Simulation summary

formula; case; theory; remark; result
aqueous cleavage of the Ge-O bond in Ge(GeH3)2(OH)-OGeH3 (cluster model of germanium's native oxide) by HF2⁻; 3 extra explicit H2O, [etchant] = 1 M, associative pathway; LC-ωPBE-D3(BJ)/SMD//B3LYP-D4; this method missed its lab check; "Gibbs energy barrier at 25 °C (largest rise from the reactants or any minimum reached first) 45.0 kJ/mol; log10 of the Eyring rate per bond in s⁻¹ (25 °C, 1 mol/L of etchant) 4.9"
acidic hydrolysis of Ge(OH)3-OH at the Ge-O bond by H3O⁺ in aqueous solution; 1 M etchant, 3 more waters treated explicitly, associative channel, distinct from the lowest-lying path found; ωB97M-V/SMD//B3LYP-D4; "this method missed its lab check; probably too high, as the hydronium must stay beside the bond"; Gibbs energy barrier at 25 °C (largest rise from the reactants or any minimum reached first) 48.8 kJ/mol
the aqueous oxidation of the Ge-Ge bond of Ge(OH)3-GeH3 (a cluster model of germanium) by peracetic acid with HF; 3 further explicit waters, etchant at 1 mol/L, its parts already together, an alternative to the lowest path found, multistep oxidation; LC-ωPBE-D3(BJ)/SMD//B3LYP-D4; "this method missed its lab check; ωB97M-V's barriers for Ge and SiGe are far above those from measured etch rates"; Gibbs energy barrier at 25 °C (largest rise from the reactants or any minimum reached first) 129.7 kJ/mol
B–N bond rupture of B(NH2)(OH)–NHB(NH2)2, a boron nitride cluster model, by water-solvated H3PO4; 3 extra explicit H2O, [etchant] = 1 M, associative pathway; PBE0-D3(BJ)/SMD//B3LYP-D4; "this method missed its lab check; probably overstates the barrier, as another protonated group would leave first"; "Gibbs energy barrier at 25 °C (largest rise from the reactants or any minimum reached first) 46.1 kJ/mol; log10 of the Eyring rate per bond in s⁻¹ (25 °C, 1 mol/L of etchant) 4.7"
aqueous cleavage of the Si-O bond of Si(OH)2-O in the ring Si(OH)2O(SiH2O)3 (a cluster model of SiO2) by HF2⁻ with NH4⁺; microsolvated by 3 additional H2O, c(preassociated etchant) = 1 mol/L, competing associative path, not the lowest path found; ωB97M-V/SMD//B3LYP-D4; this method missed its lab check; Gibbs energy barrier at 25 °C (largest rise from the reactants or any minimum reached first) 51.6 kJ/mol
low-k OSG Si-C scission by OH⁻(aq) with N(CH3)4⁺(aq) (cluster model Si(OSiH3)(OH)2-CH3); 1 M pre-complexed etchant, +3 explicit H2O, associative route; ωB97M-V/C-PCM//B3LYP-D4; "this method missed its lab check; B3LYP-D4 and ωB97M-V disagree, so the saddle may be misplaced"; "Gibbs energy barrier at 25 °C (largest rise from the reactants or any minimum reached first) 125.8 kJ/mol; log10 of the Eyring rate per bond in s⁻¹ (25 °C, 1 mol/L of preassociated etchant) -9.2"
the aqueous cleavage of the Si-N bond of Si(NH2)(OH)2-N(SiH3)2 (a cluster model of silicon nitride) by H3PO4 with H3O⁺; 3 further explicit waters, etchant at 1 mol/L, its parts already together, associative path; r²SCAN-D4/SMD//B3LYP-D4; "this method missed its lab check; probably overstates the barrier, as another protonated group would leave first; ωB97M-V's Si-N barriers are far below those from measured etch rates"; "Gibbs energy barrier at 25 °C (largest rise from the reactants or any minimum reached first) 32.7 kJ/mol; log10 of the Eyring rate per bond in s⁻¹ (25 °C, 1 mol/L of preassociated etchant) 7.1"
Si-Si bond oxidation by H2O2 in water (silicon cluster model Si(SiH3)(OH)2-SiH3); 1 further explicit water, etchant at 1 mol/L, an alternative to the lowest path found, one-step oxidation; ωB97M-V/C-PCM//B3LYP-D4; this method missed its lab check; Gibbs energy barrier at 25 °C (largest rise from the reactants or any minimum reached first) 122.4 kJ/mol
neutral aqueous hydrolysis of Zr(OH)3–OZr(OH)3 (a cluster mimicking ZrO2) at the Zr–O bond; 1 extra explicit H2O, pure water, hydrolysis; PBE0-D3(BJ)/SMD//B3LYP-D4; "this method missed its lab check; the metal has fewer neighbors than in many solids, so may react far more easily than its film; the metal may hold too few waters; ωB97M-V's barriers on metals are below measured ones; forms with a further bridge, which can be much lower, were left out"; "Gibbs energy barrier at 25 °C (largest rise from the reactants or any minimum reached first) 45.9 kJ/mol; log10 of the Eyring rate per bond in s⁻¹ (25 °C, in pure water) 4.7"
Si–Ge bond cleavage in SiH2(GeH3)-GeH3 (a cluster model of SiGe) by HF in aqueous solution; 2 extra explicit H2O, [etchant] = 1 M, associative pathway; ωB97M-V/SMD//B3LYP-D4; "this method missed its lab check; ωB97M-V's barriers for Ge and SiGe are far above those from measured etch rates"; "Gibbs energy barrier at 25 °C (largest rise from the reactants or any minimum reached first) 105.4 kJ/mol; log10 of the Eyring rate per bond in s⁻¹ (25 °C, 1 mol/L of etchant) -5.7; log10 of the second-order Eyring rate constant per bond in L mol⁻¹ s⁻¹ (25 °C, dilute limit) -5.7"
the aqueous oxidation of the Si-Ge bond of Si(OH)3-Ge(SiH3)3 (a cluster model of SiGe) by H2O2; 3 further explicit waters, etchant at 1 mol/L, an alternative to the lowest path found, multistep oxidation; ωB97M-V/C-PCM//B3LYP-D4; "this method missed its lab check; ωB97M-V's barriers for Ge and SiGe are far above those from measured etch rates"; Gibbs energy barrier at 25 °C (largest rise from the reactants or any minimum reached first) 101.8 kJ/mol
splitting of TaO(OH)2-OTaO(OH)2 (model cluster for Ta2O5) at its Ta–O bond by aqueous HF with two etchant molecules taking part; 3 extra explicit H2O, [preassociated etchant] = 1 M, via initial coordination of the entering group to the metal; PBE0-D3(BJ)/SMD//B3LYP-D4; "this method missed its lab check; rough, as its top isn't a saddle; the metal has fewer neighbors than in many solids, so may react far more easily than its film; the metal may hold too few waters; ωB97M-V's barriers on metals are below measured ones; forms with a further bridge, which can be much lower, were left out"; "Gibbs energy barrier at 25 °C (largest rise from the reactants or any minimum reached first) 61.3 kJ/mol; log10 of the Eyring rate per bond in s⁻¹ (25 °C, 1 mol/L of preassociated etchant) 2.1"
W–O bond cleavage in WO2(OH)-OWO2OH (a cluster model of WO3) by HF in aqueous solution; 2 additional explicit waters, etchant concentration 1 mol/L, via initial coordination of the entering group to the metal; ωB97M-V/SMD//B3LYP-D4; "this method missed its lab check; a lower path may exist; rough, as its top isn't a saddle; the metal has fewer neighbors than in many solids, so may react far more easily than its film; the metal may hold too few waters; ωB97M-V's barriers on metals are below measured ones; forms with a further bridge, which can be much lower, were left out"; "Gibbs energy barrier at 25 °C (largest rise from the reactants or any minimum reached first) 46.0 kJ/mol; log10 of the Eyring rate per bond in s⁻¹ (25 °C, 1 mol/L of etchant) 4.7"
Si–N bond cleavage in the silicon nitride cluster model Si(NH2)(OH)2-NHSiH3 by HF with H3PO4 in aqueous solution; microsolvated by 3 additional H2O, c(preassociated etchant) = 1 mol/L, competing associative path, not the lowest path found; ωB97M-V/SMD//B3LYP-D4; "this method missed its lab check; rough, as a constrained structure stands in for a saddle; ωB97M-V's Si-N barriers are far below those from measured etch rates"; Gibbs energy barrier at 25 °C (largest rise from the reactants or any minimum reached first) 28.5 kJ/mol
reaction in which OH⁻ cleaves the Zr–N bond of ZrF3-NHZr(OH)3, a model fragment of an oxidised zirconium nitride surface, in an aqueous medium; 3 additional explicit water molecules, 1 M etchant, hydrolysis; LC-ωPBE-D3(BJ)/SMD//B3LYP-D4; "this method missed its lab check; the metal has fewer neighbors than in many solids, so may react far more easily than its film; the metal may hold too few waters; ωB97M-V's barriers on metals are below measured ones; forms with a further bridge, which can be much lower, were left out"; "Gibbs energy barrier at 25 °C (largest rise from the reactants or any minimum reached first) 84.7 kJ/mol; log10 of the Eyring rate per bond in s⁻¹ (25 °C, 1 mol/L of etchant) -2.0"
H2O2/NH3(aq) oxidation of SiF3-H (Si-H bond); stepwise oxidation by 1 molar preassociated etchant with 3 added explicit waters; ωB97M-V/C-PCM//B3LYP-D4; "this method missed its lab check; probably too high, as this functional overestimates saddles with a long O-O bond"; "Gibbs energy barrier at 25 °C (largest rise from the reactants or any minimum reached first, even off the path) 85.6 kJ/mol; log10 of the Eyring rate per bond in s⁻¹ (25 °C, 1 mol/L of preassociated etchant) -2.2"
aqueous cleavage of the Si-O bond of Si(C(CH3)3)(CH3)2-OSiH3 (a cluster model of a silylated oxide or low-k film) by H3PO4; adduct-free direct pathway, 1 M etchant, 3 added explicit waters; PBE0-D3(BJ)/SMD//B3LYP-D4; this method missed its lab check; "Gibbs energy barrier at 25 °C (largest rise from the reactants or any minimum reached first) 134.0 kJ/mol; log10 of the Eyring rate per bond in s⁻¹ (25 °C, 1 mol/L of etchant) -10.7"
the aqueous cleavage of the Ge-Ge bond of Ge(OH)3-GeH3 (a cluster model of germanium) by HF2⁻ with NH4⁺; 3 further explicit waters, etchant at 1 mol/L, its parts already together, an alternative to the lowest path found, direct path with no adduct; ωB97M-V/SMD//B3LYP-D4; "this method missed its lab check; ωB97M-V's barriers for Ge and SiGe are far above those from measured etch rates"; Gibbs energy barrier at 25 °C (largest rise from the reactants or any minimum reached first) 151.0 kJ/mol
Sn–O bond cleavage in SnF3-OSn(OH)3 (a cluster model of SnO2) by H3PO4 in aqueous solution; 3 additional explicit waters, etchant concentration 1 mol/L, via initial coordination of the entering group to the metal; ωB97M-V/C-PCM//B3LYP-D4; "this method missed its lab check; rough, as its top isn't a saddle; the metal has fewer neighbors than in many solids, so may react far more easily than its film; the metal may hold too few waters; ωB97M-V's barriers on metals are below measured ones; forms with a further bridge, which can be much lower, were left out"; "Gibbs energy barrier at 25 °C (largest rise from the reactants or any minimum reached first) 78.0 kJ/mol; log10 of the Eyring rate per bond in s⁻¹ (25 °C, 1 mol/L of etchant) -0.9"
the aqueous cleavage of the Zr-O bond of Zr(OH)2F-OZr(OH)3 (a cluster model of ZrO2) by H2O2 (keeping its O-O bond); 3 further explicit waters, etchant at 1 mol/L, a path on which the metal first binds the new group; PBE0-D3(BJ)/SMD//B3LYP-D4; "this method missed its lab check; the metal has fewer neighbors than in many solids, so may react far more easily than its film; the metal may hold too few waters; ωB97M-V's barriers on metals are below measured ones; forms with a further bridge, which can be much lower, were left out"; "Gibbs energy barrier at 25 °C (largest rise from the reactants or any minimum reached first) 46.6 kJ/mol; log10 of the Eyring rate per bond in s⁻¹ (25 °C, 1 mol/L of etchant) 4.6"
aqueous-phase hydrolysis of the Si-C linkage by H3O⁺ in the Si(OH)3-CH3 cluster representing a low-κ organosilicate dielectric; extra explicit waters: 4, etchant: 1 M, mechanism: direct (no adduct), path: alternative to the lowest found; DLPNO-CCSD(T)/CBS//B3LYP-D4 plus ωB97M-V/SMD solvation; "this method missed its lab check; probably too high, as the hydronium must stay beside the bond"; Gibbs energy barrier at 25 °C (largest rise from the reactants or any minimum reached first) 183.6 kJ/mol
H2PO4⁻-induced cleavage of the Sn-O bond in the Sn(CH3)(OH)2-OSn(OH)2CH3 cluster model of a tin-oxo resist, in aqueous solution; 3 additional explicit waters, etchant concentration 1 mol/L, via initial coordination of the entering group to the metal; ωB97M-V/C-PCM//B3LYP-D4; "this method missed its lab check; rough, as its top isn't a saddle; the metal has fewer neighbors than in many solids, so may react far more easily than its film; the metal may hold too few waters; ωB97M-V's barriers on metals are below measured ones; forms with a further bridge, which can be much lower, were left out"; "Gibbs energy barrier at 25 °C (largest rise from the reactants or any minimum reached first) 18.5 kJ/mol; log10 of the Eyring rate per bond in s⁻¹ (25 °C, 1 mol/L of etchant) 9.6"
aqueous cleavage of the Si-O bond of Si(CH=CH2)(CH3)2-OSiH3 (a cluster model of a silylated oxide or low-k film) by water (helped by H3PO4); 3 extra explicit H2O, [etchant] = 1 M, associative pathway; ωB97M-V/C-PCM//B3LYP-D4; this method missed its lab check; "Gibbs energy barrier at 25 °C (largest rise from the reactants or any minimum reached first) 117.4 kJ/mol; log10 of the Eyring rate per bond in s⁻¹ (25 °C, 1 mol/L of etchant) -7.8"
aqueous H2O2 oxidation of the Ge–H bond in the SiGe model cluster Ge(SiH3)2F–H; 3 additional H2O treated explicitly, etchant at 1 mol dm⁻³, oxidation in one elementary step as an alternative to the lowest route found; r²SCAN-D4/SMD//B3LYP-D4; "this method missed its lab check; ωB97M-V's barriers for Ge and SiGe are far above those from measured etch rates"; Gibbs energy barrier at 25 °C (largest rise from the reactants or any minimum reached first) 107.7 kJ/mol